Relaxed structures from a DFT study of Ni on In's site in InP (F-43m)

They can include metastable forms and reference structures, such as a clean host or a free molecule. Learned potentials proposed many of the starting structures, and made any amorphous part.

A periodic cell (In127NiP128, charge -1, net moment 2 μB), relaxed in DD-r2SCAN (10.3% exact exchange):
256
Lattice="-11.784 11.784 11.784 11.784 -11.784 11.784 11.784 11.784 -11.784" pbc="T T T"
P 13.087 10.43 -10.43
P 10.428 13.088 -10.428
In 11.797 8.886 -8.886
In 8.884 11.797 -8.884
P 7.363 7.364 -7.364
P 13.244 7.385 -7.385
P 10.306 10.307 -7.368
P 7.384 13.245 -7.384
In 5.892 5.893 -5.893
In 11.786 5.905 -5.905
In 8.841 8.842 -5.897
In 5.904 11.787 -5.905
In 11.781 11.781 -5.906
P 7.365 4.419 -4.419
P 13.255 4.425 -4.425
P 4.418 7.366 -4.419
P 10.311 7.365 -4.419
P 7.365 10.311 -4.419
P 4.424 13.256 -4.424
In 5.887 2.947 -2.947
In 11.784 2.95 -2.949
In 17.69 2.936 -2.936
In 2.947 5.887 -2.947
In 8.838 5.893 -2.947
In 14.733 5.891 -2.947
In 5.892 8.839 -2.947
In 11.786 8.839 -2.948
In 2.949 11.785 -2.949
In 8.839 11.786 -2.948
In 5.89 14.734 -2.947
In 2.935 17.69 -2.936
P 7.361 1.472 -1.472
P 13.256 1.475 -1.474
P 19.162 1.468 -1.467
P 4.416 4.416 -1.471
P 10.31 4.418 -1.471
P 16.206 4.416 -1.474
P 1.471 7.361 -1.472
P 7.364 7.364 -1.471
P 13.258 7.363 -1.472
P 4.418 10.31 -1.471
P 10.311 10.312 -1.472
P 1.474 13.257 -1.474
P 7.363 13.258 -1.472
P 4.415 16.207 -1.474
P 1.467 19.162 -1.467
P 1.413 1.412 -1.413
Ni 0.052 0.055 -0.054
In 5.874 0.001 -0.001
In 11.782 0.001 -0.001
In 17.689 -0.003 0.003
In 2.917 2.917 -0.034
In 8.833 2.945 0.001
In 14.733 2.945 0.002
In 20.694 2.867 0.03
In 0.001 5.874 -0.001
In 5.887 5.888 0
In 11.783 5.892 0.002
In 2.944 8.833 0.001
In 8.837 8.838 0.001
In 0.001 11.782 -0.001
In 5.891 11.784 0.002
In 2.944 14.733 0.002
In -0.003 17.69 0.003
In 2.867 20.695 0.029
P 7.358 -1.471 1.471
P 13.256 -1.472 1.472
P 19.151 -1.477 1.478
P 4.399 1.47 1.468
P 10.31 1.475 1.477
P 16.206 1.472 1.472
P 1.469 4.399 1.468
P 7.361 4.417 1.478
P 13.257 4.419 1.476
P -1.472 7.359 1.471
P 4.416 7.361 1.478
P 10.31 7.365 1.476
P 16.214 7.352 1.471
P 1.475 10.311 1.477
P 7.364 10.31 1.476
P -1.473 13.257 1.472
P 4.419 13.257 1.476
P 1.472 16.207 1.472
P 7.351 16.214 1.471
P -1.478 19.152 1.477
In 5.874 -2.942 2.942
In 11.783 -2.946 2.946
In 17.68 -2.942 2.943
In 2.867 -0.029 2.873
In 8.832 -0.001 2.945
In 14.732 0.003 2.945
In -0.03 2.867 2.874
In 5.875 2.935 2.937
In 17.69 2.942 2.943
In -2.942 5.875 2.942
In 2.934 5.875 2.937
In -0.002 8.832 2.945
In -2.947 11.783 2.946
In 0.002 14.733 2.945
In -2.943 17.681 2.942
In 2.942 17.691 2.943
In 11.781 2.953 2.954
In 8.834 5.892 2.951
In 14.731 5.892 2.951
In 5.891 8.835 2.951
In 11.782 8.839 2.952
In 2.952 11.781 2.954
In 8.839 11.783 2.952
In 5.892 14.732 2.951
P 7.356 -4.415 4.415
P 13.255 -4.42 4.42
P 4.384 -1.459 4.385
P 10.308 -1.474 4.42
P 16.202 -1.473 4.419
P 1.467 1.468 4.406
P 7.359 1.475 4.417
P 13.256 1.474 4.421
P -1.46 4.384 4.385
P 4.417 4.417 4.419
P 10.313 4.431 4.433
P 16.208 4.415 4.416
P -4.415 7.356 4.415
P 1.474 7.36 4.417
P 7.369 7.369 4.428
P 13.258 7.368 4.424
P -1.474 10.308 4.42
P 4.43 10.314 4.432
P 10.312 10.313 4.425
P -4.42 13.256 4.42
P 1.474 13.257 4.421
P 7.367 13.259 4.424
P -1.473 16.203 4.419
P 4.415 16.209 4.416
In 5.892 -5.894 5.894
In 11.784 -5.897 5.897
In 2.942 -2.943 5.877
In 8.833 -2.949 5.893
In 14.73 -2.945 5.891
In 5.868 -0.003 5.87
In 11.782 0 5.892
In -2.943 2.942 5.878
In 2.935 2.936 5.878
In 8.833 2.948 5.892
In 14.731 2.95 5.893
In -5.894 5.893 5.894
In -0.004 5.869 5.87
In 5.89 5.89 5.891
In 11.78 5.914 5.916
In -2.949 8.833 5.893
In 2.947 8.833 5.892
In 8.842 8.842 5.909
In -5.897 11.785 5.896
In -0.001 11.782 5.892
In 5.913 11.781 5.915
In -2.946 14.731 5.891
In 2.949 14.731 5.893
In 8.846 14.719 5.909
P 7.365 -7.367 7.367
P 13.255 -7.368 7.368
P 4.415 -4.416 7.359
P 10.306 -4.423 7.367
P 1.472 -1.472 7.362
P 7.351 -1.471 7.354
P 13.255 -1.474 7.366
P -1.473 1.472 7.362
P 4.415 1.474 7.361
P 10.308 1.474 7.365
P -4.416 4.415 7.359
P 1.474 4.416 7.361
P 7.368 4.425 7.369
P 13.257 4.423 7.368
P -7.367 7.365 7.367
P -1.471 7.352 7.354
P 4.424 7.368 7.369
P 10.324 7.399 7.4
P -4.423 10.307 7.367
P 1.473 10.309 7.365
P 7.398 10.325 7.4
P -7.368 13.256 7.368
P -1.474 13.255 7.366
P 4.422 13.258 7.368
In 8.847 -5.909 8.849
In 5.892 -2.951 8.836
In 11.782 -2.951 8.839
In 2.944 -0.002 8.835
In 8.83 -0.003 8.832
In -0.002 2.945 8.835
In 5.89 2.947 8.834
In 11.782 2.949 8.839
In -2.951 5.892 8.836
In 2.947 5.891 8.834
In 8.841 5.907 8.842
In -5.909 8.847 8.849
In -0.003 8.831 8.832
In 5.906 8.841 8.842
In -2.951 11.783 8.839
In 2.949 11.782 8.839
In 11.818 -8.868 8.868
In 11.754 8.911 8.917
In -8.867 11.818 8.867
In 8.91 11.755 8.917
P 10.316 -7.385 10.314
P 7.367 -4.424 10.31
P 4.419 -1.475 10.311
P 10.307 -1.473 10.309
P 1.474 1.475 10.311
P 7.363 1.473 10.31
P -1.476 4.419 10.311
P 4.424 4.425 10.312
P 10.311 4.423 10.312
P -4.425 7.367 10.31
P 1.472 7.363 10.31
P 7.384 7.385 10.323
P -7.385 10.316 10.314
P -1.474 10.307 10.309
P 4.422 10.312 10.312
P 10.429 10.43 10.48
In 5.913 -5.915 11.788
In 2.952 -2.953 11.787
In 8.839 -2.952 11.785
In 0.001 0.001 11.786
In 5.891 -0.002 11.784
In 2.949 2.949 11.783
In 8.839 2.949 11.782
In -2.954 2.953 11.787
In -5.916 5.914 11.788
In -0.002 5.892 11.784
In 5.904 5.905 11.781
In -2.952 8.839 11.785
In 2.948 8.839 11.782
In 8.885 8.885 11.771
P 7.398 -7.4 13.243
P -7.4 7.399 13.243
P 1.475 -1.477 13.257
P 7.364 -1.476 13.258
P -1.477 1.475 13.257
P 4.418 1.471 13.258
P 1.471 4.418 13.258
P 7.365 4.419 13.257
P -1.476 7.364 13.258
P 4.418 7.365 13.257
In 5.891 -2.951 14.733
In 2.944 -0.001 14.735
In -0.002 2.945 14.735
In 5.892 2.947 14.729
In -2.951 5.891 14.733
In 2.946 5.893 14.729
P 4.416 -1.477 16.207
P 1.471 1.472 16.207
P -1.478 4.417 16.207
P 4.418 4.419 16.202
In 2.935 -2.937 17.693
In 0.001 0.001 17.694
In 2.947 2.947 17.681
P 1.469 -1.467 19.169
P -1.468 1.47 19.169

A periodic cell (In127NiP128, net moment 3 μB), relaxed in r2SCAN:
256
Lattice="-11.8135 11.8135 11.8135 11.8135 -11.8135 11.8135 11.8135 11.8135 -11.8135" pbc="T T T"
In 11.821 8.919 -8.918
In 8.918 11.822 -8.918
P 7.383 7.383 -7.383
P 13.279 7.417 -7.417
P 10.34 10.341 -7.392
P 7.417 13.279 -7.417
In 5.905 5.905 -5.905
In 11.812 5.927 -5.927
In 8.863 8.863 -5.914
In 5.927 11.813 -5.927
P 7.375 4.426 -4.425
P 13.288 4.443 -4.443
P 4.425 7.376 -4.425
P 10.335 7.386 -4.432
P 7.385 10.335 -4.432
P 4.442 13.288 -4.443
In 11.814 2.961 -2.961
In 8.856 5.906 -2.955
In 14.768 5.908 -2.956
In 5.905 8.857 -2.955
In 11.813 8.861 -2.953
In 2.96 11.814 -2.961
In 8.86 11.814 -2.953
In 5.907 14.769 -2.956
In 5.895 2.948 -2.948
In 17.727 2.95 -2.95
In 2.948 5.895 -2.948
In 2.949 17.728 -2.95
P 7.382 1.476 -1.476
P 13.288 1.48 -1.48
P 19.205 1.473 -1.473
P 4.396 4.396 -1.466
P 10.336 4.431 -1.478
P 16.245 4.428 -1.478
P 1.475 7.383 -1.476
P 7.37 7.37 -1.475
P 13.291 7.382 -1.477
P 4.431 10.337 -1.478
P 10.333 10.333 -1.475
P 1.48 13.288 -1.48
P 7.382 13.292 -1.476
P 4.427 16.246 -1.478
P 1.472 19.206 -1.473
P 1.324 1.325 -1.325
Ni -0.001 0 0
In 5.902 0 0
In 11.813 0 0
In 17.724 0 0
In 2.894 2.895 -0.008
In 8.859 2.953 0
In 14.766 2.953 0.001
In -0.001 5.903 0
In 5.886 5.886 0.001
In 11.813 5.907 0
In 2.952 8.86 0
In 8.852 8.852 -0.001
In -0.001 11.813 0
In 5.906 11.813 0
In 2.952 14.767 0.001
In -0.001 17.724 0
P 1.324 -1.325 1.325
P -1.326 1.325 1.325
P 7.382 -1.476 1.476
P 13.288 -1.48 1.48
P 19.205 -1.473 1.473
P 4.42 1.473 1.473
P 10.338 1.48 1.48
P 16.243 1.476 1.476
P 1.472 4.421 1.473
P 7.381 4.428 1.478
P 13.29 4.431 1.478
P -1.477 7.383 1.476
P 4.427 7.381 1.478
P 10.335 7.382 1.477
P 1.479 10.339 1.48
P 7.382 10.335 1.477
P -1.481 13.288 1.48
P 4.431 13.29 1.479
P 1.475 16.244 1.476
P -1.473 19.206 1.473
In 5.895 -2.948 2.948
In 2.894 -0.008 2.895
In -0.009 2.895 2.895
In 17.731 2.948 2.948
In -2.949 5.895 2.948
In 2.948 17.732 2.948
In 11.814 -2.961 2.961
In 17.727 -2.95 2.95
In 8.86 -0.001 2.953
In 14.766 0.001 2.953
In 5.899 2.95 2.95
In 11.812 2.961 2.961
In 2.949 5.899 2.95
In 8.858 5.908 2.957
In 14.769 5.905 2.955
In -0.001 8.86 2.953
In 5.907 8.858 2.957
In 11.812 8.86 2.954
In -2.962 11.814 2.961
In 2.96 11.813 2.961
In 8.86 11.813 2.954
In 0 14.767 2.953
In 5.905 14.77 2.955
In -2.951 17.728 2.95
P 7.375 -4.426 4.426
P 13.288 -4.443 4.443
P 4.396 -1.466 4.396
P 10.336 -1.478 4.431
P 16.245 -1.478 4.428
P 1.472 1.473 4.421
P 7.381 1.478 4.428
P 13.29 1.478 4.431
P -1.466 4.396 4.396
P 4.43 4.43 4.431
P 10.338 4.443 4.443
P 16.25 4.426 4.426
P -4.426 7.376 4.426
P 1.477 7.381 4.428
P 7.387 7.388 4.438
P 13.291 7.386 4.433
P -1.479 10.337 4.431
P 4.442 10.339 4.443
P 10.337 10.337 4.431
P -4.444 13.288 4.443
P 1.478 13.29 4.431
P 7.385 13.291 4.433
P -1.479 16.246 4.428
P 4.425 16.251 4.426
In 5.905 -5.905 5.906
In 11.812 -5.927 5.927
In 8.856 -2.955 5.906
In 14.768 -2.957 5.908
In 2.948 -2.948 5.895
In -0.001 0 5.903
In 5.886 0.001 5.886
In 11.813 0 5.907
In -2.949 2.948 5.895
In 2.949 2.95 5.9
In 8.858 2.957 5.908
In 14.769 2.955 5.906
In -5.906 5.905 5.905
In 0 5.886 5.886
In 5.908 5.908 5.908
In 11.814 5.927 5.927
In -2.956 8.857 5.906
In 2.956 8.858 5.908
In 8.865 8.865 5.919
In -5.928 11.813 5.927
In -0.001 11.813 5.907
In 5.927 11.814 5.927
In -2.957 14.769 5.908
In 2.955 14.77 5.906
P 7.383 -7.383 7.383
P 13.279 -7.417 7.417
P 4.425 -4.426 7.376
P 10.335 -4.432 7.386
P 1.475 -1.476 7.383
P 7.37 -1.475 7.371
P 13.291 -1.477 7.383
P -1.477 1.476 7.383
P 4.427 1.478 7.381
P 10.335 1.477 7.382
P -4.426 4.426 7.376
P 1.477 4.428 7.381
P 7.387 4.437 7.388
P 13.291 4.432 7.386
P -7.384 7.383 7.383
P -1.475 7.37 7.371
P 4.437 7.388 7.388
P 10.347 7.417 7.417
P -4.433 10.335 7.386
P 1.476 10.335 7.383
P 7.417 10.348 7.417
P -7.418 13.279 7.417
P -1.477 13.292 7.382
P 4.432 13.291 7.386
In 11.821 -8.919 8.919
In 8.863 -5.914 8.864
In 5.905 -2.955 8.857
In 11.813 -2.953 8.861
In 2.952 -0.001 8.86
In 8.852 -0.001 8.853
In -0.001 2.953 8.86
In 5.907 2.956 8.859
In 11.812 2.953 8.861
In -2.956 5.906 8.857
In 2.956 5.908 8.859
In 8.865 5.918 8.866
In -5.915 8.863 8.864
In -0.002 8.852 8.853
In 5.918 8.865 8.866
In 11.805 8.919 8.919
In -8.919 11.822 8.919
In -2.954 11.814 8.861
In 2.953 11.813 8.861
In 8.918 11.805 8.919
P 10.34 -7.392 10.341
P 7.385 -4.432 10.336
P 4.431 -1.478 10.337
P 10.333 -1.475 10.334
P 1.479 1.48 10.339
P 7.382 1.477 10.335
P -1.479 4.431 10.337
P 4.442 4.443 10.339
P 10.337 4.431 10.338
P -4.433 7.386 10.336
P 1.476 7.382 10.335
P 7.417 7.417 10.348
P -7.393 10.341 10.341
P -1.475 10.333 10.334
P 4.43 10.337 10.338
P 10.488 10.489 10.489
In 8.918 -8.919 11.822
In 5.927 -5.927 11.813
In 2.96 -2.961 11.815
In 8.86 -2.953 11.814
In -0.001 0 11.814
In 5.906 0 11.814
In -2.962 2.961 11.815
In 2.96 2.961 11.813
In 8.86 2.953 11.813
In -5.928 5.927 11.813
In -0.001 5.907 11.814
In 5.927 5.927 11.814
In -8.919 8.919 11.822
In -2.954 8.86 11.814
In 2.953 8.86 11.813
In 8.918 8.919 11.806
P 7.417 -7.417 13.28
P 4.442 -4.443 13.288
P 1.479 -1.48 13.289
P 7.382 -1.477 13.292
P -1.481 1.48 13.289
P 4.431 1.478 13.29
P -4.444 4.443 13.288
P 1.478 4.431 13.29
P 7.385 4.432 13.292
P -7.418 7.417 13.28
P -1.477 7.382 13.292
P 4.432 7.386 13.292
In 5.907 -2.957 14.769
In 2.952 0.001 14.767
In 0 2.953 14.767
In 5.905 2.955 14.77
In -2.957 5.908 14.769
In 2.955 5.906 14.77
P 4.427 -1.478 16.246
P 1.475 1.476 16.244
P -1.479 4.428 16.246
P 4.425 4.426 16.251
In 2.949 -2.95 17.728
In -0.001 0 17.725
In -2.951 2.95 17.728
In 2.948 2.948 17.732
P 1.472 -1.473 19.206
P -1.473 1.473 19.206

A periodic cell (In127NiP128, charge -1, net moment 2 μB), relaxed in r2SCAN:
256
Lattice="-11.8135 11.8135 11.8135 11.8135 -11.8135 11.8135 11.8135 11.8135 -11.8135" pbc="T T T"
P 13.095 10.476 -10.476
P 10.475 13.095 -10.476
In 11.828 8.913 -8.913
In 8.913 11.828 -8.913
P 7.382 7.383 -7.382
P 13.276 7.406 -7.406
P 10.331 10.332 -7.387
P 7.405 13.277 -7.406
In 5.907 5.908 -5.908
In 11.816 5.921 -5.921
In 8.863 8.864 -5.912
In 5.92 11.817 -5.921
In 11.809 11.81 -5.921
P 7.384 4.43 -4.43
P 13.289 4.436 -4.436
P 4.43 7.385 -4.43
P 10.337 7.384 -4.43
P 7.383 10.337 -4.43
P 4.436 13.289 -4.436
In 5.902 2.955 -2.955
In 11.814 2.957 -2.957
In 2.955 5.902 -2.955
In 8.861 5.908 -2.954
In 14.771 5.906 -2.954
In 5.907 8.861 -2.954
In 11.816 8.861 -2.955
In 2.956 11.814 -2.957
In 8.861 11.816 -2.955
In 5.905 14.771 -2.954
In 17.735 2.943 -2.942
In 2.942 17.736 -2.942
P 7.379 1.476 -1.476
P 13.289 1.478 -1.478
P 19.211 1.47 -1.47
P 4.424 4.425 -1.475
P 10.336 4.429 -1.475
P 16.248 4.426 -1.477
P 1.475 7.379 -1.476
P 7.381 7.382 -1.475
P 13.291 7.382 -1.476
P 4.429 10.336 -1.475
P 10.337 10.337 -1.476
P 1.478 13.29 -1.478
P 7.381 13.292 -1.476
P 4.426 16.248 -1.477
P 1.469 19.212 -1.47
P 1.391 1.392 -1.393
Ni 0.054 0.055 -0.053
In 5.888 0.001 -0.001
In 11.811 0.001 -0.001
In 17.734 -0.004 0.004
In 2.916 2.917 -0.042
In 20.755 2.866 0.028
In 8.855 2.952 0.001
In 14.77 2.952 0.002
In 0.001 5.889 -0.001
In 5.9 5.9 -0.001
In 11.813 5.907 0.002
In 2.952 8.855 0.001
In 8.859 8.859 0.001
In 0 11.812 -0.001
In 5.906 11.813 0.002
In 2.952 14.77 0.002
In -0.004 17.735 0.004
In 2.865 20.756 0.028
P 7.376 -1.474 1.475
P 13.289 -1.476 1.476
P 19.201 -1.481 1.481
P 4.407 1.474 1.468
P 10.336 1.48 1.481
P 16.247 1.476 1.476
P 1.473 4.408 1.468
P 7.379 4.428 1.481
P 13.29 4.431 1.48
P -1.475 7.377 1.475
P 4.427 7.379 1.481
P 10.335 7.383 1.48
P 16.257 7.368 1.474
P 1.479 10.337 1.481
P 7.382 10.336 1.48
P -1.477 13.29 1.476
P 4.43 13.291 1.48
P 1.475 16.247 1.476
P 7.367 16.257 1.474
P -1.482 19.201 1.481
In 5.887 -2.948 2.949
In 17.725 -2.949 2.95
In 2.865 -0.028 2.871
In -0.028 2.866 2.871
In 5.887 2.942 2.943
In -2.949 5.888 2.949
In 2.941 5.888 2.943
In -2.95 17.726 2.95
In 11.812 -2.954 2.954
In 8.854 -0.001 2.952
In 14.769 0.003 2.953
In 17.736 2.949 2.95
In 11.81 2.961 2.962
In 8.856 5.906 2.959
In 14.768 5.907 2.959
In -0.002 8.854 2.952
In 5.906 8.857 2.959
In 11.812 8.861 2.959
In -2.954 11.813 2.954
In 2.961 11.811 2.962
In 8.861 11.812 2.959
In 0.002 14.769 2.952
In 5.907 14.769 2.959
In 2.948 17.736 2.95
P 7.373 -4.425 4.425
P 13.288 -4.431 4.432
P 4.388 -1.462 4.39
P 10.333 -1.477 4.431
P 16.243 -1.476 4.43
P 1.469 1.47 4.416
P 7.377 1.478 4.427
P 13.289 1.478 4.432
P -1.462 4.389 4.39
P 4.427 4.428 4.429
P 10.339 4.444 4.446
P 16.25 4.426 4.427
P -4.426 7.373 4.425
P 1.478 7.377 4.427
P 7.388 7.388 4.44
P 13.291 7.387 4.436
P -1.478 10.334 4.431
P 4.443 10.339 4.446
P 10.338 10.339 4.437
P -4.432 13.289 4.432
P 1.478 13.29 4.432
P 7.386 13.292 4.436
P -1.477 16.244 4.43
P 4.426 16.25 4.427
In 5.907 -5.908 5.909
In 11.814 -5.913 5.913
In 2.948 -2.95 5.891
In 8.854 -2.957 5.907
In 14.767 -2.952 5.906
In 5.879 -0.004 5.881
In 11.811 0 5.907
In -2.951 2.949 5.891
In 2.942 2.942 5.892
In 8.854 2.955 5.906
In 14.768 2.958 5.908
In -5.909 5.908 5.909
In -0.004 5.88 5.881
In 5.904 5.905 5.906
In 11.809 5.933 5.934
In -2.957 8.855 5.907
In 2.955 8.855 5.906
In 8.864 8.865 5.926
In -5.913 11.814 5.913
In -0.001 11.812 5.907
In 5.932 11.81 5.934
In -2.953 14.768 5.906
In 2.957 14.768 5.908
P 7.384 -7.386 7.386
P 13.289 -7.389 7.389
P 4.426 -4.426 7.377
P 10.332 -4.434 7.386
P 1.475 -1.476 7.38
P 7.367 -1.474 7.37
P 13.288 -1.477 7.384
P -1.477 1.476 7.38
P 4.426 1.477 7.379
P 10.333 1.477 7.383
P -4.427 4.426 7.377
P 1.477 4.426 7.379
P 7.386 4.437 7.388
P 13.29 4.435 7.387
P -7.386 7.384 7.386
P -1.475 7.368 7.37
P 4.436 7.387 7.388
P 10.351 7.424 7.425
P -4.435 10.332 7.386
P 1.477 10.334 7.383
P 7.423 10.352 7.425
P -7.389 13.289 7.389
P -1.478 13.289 7.384
P 4.434 13.291 7.387
In 11.854 -8.896 8.896
In 8.87 -5.925 8.872
In 5.907 -2.959 8.858
In 11.812 -2.958 8.861
In 2.952 -0.002 8.857
In 8.851 -0.003 8.852
In -0.003 2.952 8.857
In 5.905 2.955 8.856
In 11.811 2.957 8.861
In -2.959 5.907 8.858
In 2.954 5.906 8.856
In 8.863 5.923 8.865
In -5.926 8.871 8.872
In -0.003 8.851 8.852
In 5.922 8.863 8.865
In 11.785 8.943 8.948
In -2.959 11.813 8.861
In 2.956 11.811 8.861
In 8.942 11.786 8.948
In -8.897 11.855 8.896
P 10.345 -7.406 10.339
P 7.386 -4.436 10.335
P 4.43 -1.48 10.337
P 10.332 -1.477 10.334
P 1.478 1.478 10.337
P 7.381 1.476 10.335
P -1.48 4.431 10.337
P 4.436 4.437 10.338
P 10.337 4.434 10.338
P -4.437 7.387 10.335
P 1.476 7.382 10.335
P -7.406 10.345 10.339
P -1.477 10.333 10.334
P 4.433 10.338 10.338
P 7.406 7.407 10.35
P 10.476 10.477 10.531
In 5.932 -5.934 11.817
In 2.961 -2.962 11.817
In 8.861 -2.959 11.815
In 0 0.001 11.815
In 5.906 -0.002 11.814
In -2.963 2.961 11.817
In 2.957 2.957 11.813
In 8.861 2.956 11.811
In -5.934 5.933 11.817
In -0.002 5.907 11.814
In 5.921 5.921 11.81
In -2.96 8.862 11.815
In 2.955 8.861 11.811
In 8.913 8.914 11.799
P 7.423 -7.425 13.275
P 1.479 -1.481 13.29
P 7.382 -1.48 13.291
P -1.482 1.48 13.29
P 4.429 1.475 13.291
P 1.475 4.429 13.291
P 7.383 4.43 13.29
P -7.425 7.424 13.275
P -1.48 7.383 13.291
P 4.43 7.384 13.29
In 5.906 -2.959 14.77
In 2.952 -0.001 14.772
In -0.001 2.952 14.772
In 5.907 2.954 14.766
In -2.959 5.907 14.77
In 2.954 5.908 14.766
P 4.428 -1.481 16.248
P 1.475 1.476 16.248
P -1.482 4.428 16.248
P 4.43 4.43 16.242
In 2.941 -2.943 17.739
In 0.001 0.001 17.738
In -2.944 2.942 17.739
In 2.955 2.955 17.725
P 1.474 -1.468 19.219
P -1.469 1.474 19.219
